Relaxed structures from a DFT study of the reaction C8H18O3P* + H2 → OctPO3H2 + H* at a full inhibitor layer of octylphosphonic acid (bound by OctPO3H2 → PC8H18O3* + ½ H2; 5.9 per nm²) on bare Mo(110)

They can include metastable forms and reference structures, such as a clean host or a free molecule. Learned potentials proposed many of the starting structures, and made any amorphous part.

A slab (C64H145Mo88O24P8), relaxed in r2SCAN+rVV10 with the first 44 atoms held:
329
Lattice="12.9631 0 0 -6.1003 11.8623 0 0 0 35" pbc="T T F"
Mo 6.482 0 6
Mo 9.15 0.539 6
Mo 11.819 1.078 6
Mo 1.525 1.618 6
Mo 4.194 2.157 6
Mo 6.863 2.696 6
Mo 9.532 3.235 6
Mo -0.762 3.774 6
Mo 1.906 4.314 6
Mo 4.575 4.853 6
Mo 7.244 5.392 6
Mo -3.05 5.931 6
Mo -0.381 6.47 6
Mo 2.288 7.01 6
Mo 4.956 7.549 6
Mo 7.625 8.088 6
Mo -2.669 8.627 6
Mo 0 9.166 6
Mo 2.669 9.706 6
Mo 5.338 10.245 6
Mo -4.956 10.784 6
Mo -2.288 11.323 6
Mo 0 0 8.223
Mo 2.669 0.539 8.223
Mo 5.338 1.078 8.223
Mo 8.007 1.618 8.223
Mo 10.676 2.157 8.223
Mo 0.381 2.696 8.223
Mo 3.05 3.235 8.223
Mo 5.719 3.774 8.223
Mo 8.388 4.314 8.223
Mo -1.906 4.853 8.223
Mo 0.763 5.392 8.223
Mo 3.431 5.931 8.223
Mo 6.1 6.47 8.223
Mo 8.769 7.01 8.223
Mo -1.525 7.549 8.223
Mo 1.144 8.088 8.223
Mo 3.813 8.627 8.223
Mo 6.482 9.166 8.223
Mo -3.813 9.706 8.223
Mo -1.144 10.245 8.223
Mo 1.525 10.784 8.223
Mo 4.194 11.323 8.223
Mo 11.825 1.088 10.435
Mo 1.536 1.609 10.426
Mo 6.858 2.711 10.445
Mo 5.334 10.239 10.436
Mo -2.288 11.316 10.447
Mo 9.147 0.555 10.463
Mo 4.205 2.164 10.467
Mo 9.531 3.237 10.458
Mo -0.775 3.764 10.457
Mo 1.905 4.326 10.458
Mo 4.576 4.867 10.456
Mo 7.247 5.397 10.465
Mo 9.9 5.932 10.455
Mo -0.378 6.464 10.469
Mo 2.29 7.011 10.471
Mo 4.961 7.547 10.455
Mo 7.626 8.093 10.457
Mo -2.663 8.613 10.459
Mo 0 9.166 10.494
Mo 2.657 9.709 10.456
Mo -4.947 10.782 10.454
Mo 0.382 11.848 10.465
Mo 0.367 2.647 12.519
Mo 4.179 11.356 12.496
Mo 0.09 0.013 12.59
Mo 2.611 0.56 12.596
Mo 5.367 1.058 12.591
Mo 8.011 1.612 12.571
Mo 3.114 3.201 12.582
Mo 5.683 3.833 12.629
Mo 8.353 4.286 12.645
Mo -1.916 4.811 12.564
Mo 0.796 5.337 12.641
Mo 3.405 5.897 12.618
Mo 6.08 6.549 12.638
Mo 8.737 7.032 12.639
Mo 1.11 8.11 12.638
Mo 3.871 8.649 12.606
Mo 6.413 9.235 12.571
Mo -1.185 10.221 12.63
Mo 10.716 2.155 12.73
Mo -1.514 7.457 12.665
Mo -3.775 9.728 12.65
Mo 1.59 10.795 12.739
H 1.742 6.565 13.708
O 0.652 3.818 14.413
O 6.567 10.561 14.41
O 10.602 0.665 14.481
O 2.851 1.757 14.47
O 1.324 9.507 14.502
O 8.102 0.448 14.589
O -1.873 3.682 14.562
O 3.767 8.39 14.719
O 5.292 1.165 14.814
O 5.647 4.149 14.806
O 8.199 4.139 14.83
O -1.713 6.973 14.841
O 8.728 7.108 14.75
O -4.004 9.865 14.802
O -1.119 9.976 14.833
O 5.938 7.011 14.967
H 4.424 5.162 15.11
O 3.741 5.898 15.212
H 12.009 1.403 15.303
P -0.546 3.515 15.322
H 3.492 9.944 15.347
P 9.403 0.301 15.385
P 4.515 7.278 15.443
P 3.911 1.265 15.464
P 0.175 9.529 15.519
P 7.622 10.131 15.46
H -2.134 10.972 15.53
H 6.347 1.837 15.579
P 6.917 3.913 15.626
P -3.03 6.87 15.629
H -0.584 7.534 15.598
H 6.858 8.087 15.647
H 9.307 4.828 15.667
O -0.482 2.043 15.89
O 3.495 10.723 15.969
O 0.067 8.104 16.149
O -2.537 11.729 16.061
O 6.876 2.463 16.193
O 7.08 8.877 16.231
O 9.797 5.453 16.289
H 1.18 0.395 16.436
H -0.197 5.516 16.51
H 9.669 2.319 16.562
H 4.174 3.31 16.631
H 0.827 11.536 16.6
H -2.592 8.9 16.741
C -0.445 4.495 16.815
H 7.272 5.916 16.795
C -5.327 11.316 16.804
C 9.414 1.302 16.88
C 3.835 2.312 16.916
C 0.411 10.589 16.95
H 4.411 8.924 17.02
H 6.575 11.485 17.012
H 2.764 2.4 17.135
C 6.918 4.929 17.095
C 4.306 7.844 17.148
C -2.972 7.93 17.07
H 8.377 1.355 17.211
H -1.461 4.526 17.208
H 3.241 7.673 17.35
H -0.617 10.815 17.259
H 5.868 5.043 17.384
H -4.014 8.087 17.363
H 1.547 4.138 17.596
H 11.343 0.839 17.766
H -3.586 10.588 17.846
H 5.625 1.57 17.878
C 0.507 4.005 17.908
H 2.228 9.904 17.908
C 10.288 0.84 18.048
H 8.748 4.162 17.952
H -1.135 7.208 17.96
H 6.213 7.379 18.038
C 4.586 1.781 18.138
H 0.353 2.934 18.081
C -4.619 10.848 18.075
C 1.169 10.027 18.15
C 7.728 4.383 18.27
C -2.173 7.383 18.25
C 5.168 7.451 18.339
H 3.924 11.674 18.317
H 4.141 0.831 18.45
H 0.778 9.033 18.395
H -5.103 9.938 18.447
H 7.291 3.439 18.609
H -2.583 6.415 18.556
H 4.873 6.476 18.739
H 1.895 0.978 18.795
H 10.463 2.758 19.017
H 4.929 3.741 18.959
H 5.307 9.489 18.984
H 7.485 0.085 19.102
H 0.499 5.827 19.06
H 8.154 6.338 19.051
H -1.813 9.318 19.115
C 1.471 0.04 19.176
C 0.248 4.769 19.206
C 10.101 1.75 19.261
C 4.55 2.767 19.296
H 0.434 0.267 19.449
H -0.829 4.745 19.42
C 7.763 5.381 19.419
C -2.207 8.342 19.429
C 5.053 8.516 19.428
C 1.012 10.946 19.356
H 9.029 1.861 19.472
H 3.509 2.935 19.592
H -0.058 11.076 19.572
H 6.739 5.585 19.749
H -3.25 8.523 19.722
H 4.009 8.594 19.756
H -2.817 11.255 20.14
H 6.397 2.142 20.213
H 2.077 4.265 20.227
H 11.878 1.145 20.313
H 9.632 4.788 20.311
H 6.986 8.136 20.284
C 0.997 4.227 20.414
H -0.365 7.729 20.351
H 2.793 10.355 20.406
C -3.86 11.46 20.415
C 10.806 1.247 20.515
C 5.352 2.31 20.505
H 0.746 3.166 20.552
C 8.585 4.926 20.612
C -1.421 7.843 20.63
C 5.952 8.268 20.628
C 1.719 10.453 20.61
H 10.446 0.238 20.754
H 4.979 1.335 20.843
H -4.265 10.502 20.769
H 8.235 3.938 20.939
H -1.768 6.839 20.902
H 1.362 9.445 20.86
H 5.671 7.321 21.107
H 2.599 1.569 21.213
H 6.23 10.327 21.196
H 5.672 4.277 21.318
H 7.971 0.522 21.538
H 10.999 3.155 21.492
H 8.869 6.885 21.458
C 2.209 0.603 21.558
H 0.983 6.043 21.567
H -1.18 9.765 21.563
C 10.623 2.151 21.727
C 5.296 3.302 21.657
C 0.693 4.992 21.696
C 5.909 9.385 21.662
H 1.165 0.788 21.841
C 8.507 5.9 21.779
C -1.531 8.762 21.837
C 1.517 11.379 21.801
H 9.552 2.274 21.936
H 4.247 3.464 21.934
H -0.391 5.001 21.867
H 4.872 9.542 21.982
H 0.442 11.486 22.001
H 7.455 6.046 22.051
H -2.59 8.881 22.104
H 4.045 0.007 22.516
H 7.133 2.724 22.624
H 7.812 8.935 22.565
H 2.471 4.381 22.739
C 2.99 0.15 22.785
H -0.572 1.502 22.76
H -2.62 5.346 22.759
H 0.304 8.169 22.788
C 6.076 2.86 22.887
C 1.391 4.425 22.924
C 6.773 9.098 22.883
H 3.294 10.803 22.865
C 11.323 1.63 22.974
C 9.279 5.452 23.01
C -0.758 8.268 23.049
H 1.069 3.387 23.079
C 2.221 10.917 23.068
H -3.47 11.026 23.103
H 10.945 0.629 23.215
H 5.719 1.873 23.207
H 8.942 4.45 23.303
H -1.094 7.256 23.31
H 6.451 8.152 23.338
H 1.859 9.92 23.35
H 7.088 11.136 23.486
H 3.242 2.111 23.627
H 6.319 4.824 23.722
H 8.5 1.005 23.938
H -1.424 3.538 23.933
H -3.501 7.402 23.893
C 6.734 10.2 23.932
C 2.894 1.124 23.951
C 5.965 3.839 24.049
H 1.449 6.268 24.025
H -0.562 10.186 23.991
C 8.136 0.015 24.235
H 1.837 1.252 24.216
C 11.171 2.537 24.187
C 1.139 5.231 24.192
C 9.131 6.4 24.192
H 5.693 10.38 24.223
H 4.907 3.966 24.305
C -0.895 9.178 24.261
H 7.065 0.139 24.434
H 10.107 2.66 24.418
H 0.061 5.269 24.384
H 8.068 6.5 24.441
H -1.956 9.274 24.52
H 4.737 0.557 24.944
H -4.359 9.685 24.903
H 7.801 3.264 25.05
C 3.676 0.682 25.179
H 0.007 1.898 25.211
H -1.994 5.849 25.201
H 0.947 8.58 25.237
C 7.56 9.873 25.169
C 6.741 3.395 25.281
H 2.94 4.679 25.265
H 3.813 11.285 25.321
C 11.904 2.018 25.416
C 1.857 4.67 25.411
C -3.059 5.948 25.423
C -0.116 8.682 25.472
C 2.745 11.428 25.503
H 1.56 3.637 25.602
H -2.789 11.586 25.556
H 11.518 1.042 25.721
H 6.367 2.438 25.656
H 7.184 8.974 25.665
H 9.552 4.973 25.771
H -0.474 7.7 25.792
H 2.344 10.478 25.862
H -5.422 10.69 25.893
H 3.599 1.413 25.987
H 6.665 4.124 26.09
H -3.163 6.656 26.247
H 8.74 0.299 26.306
H -1.16 2.699 26.263
H 1.639 5.252 26.309
H -0.208 9.365 26.318
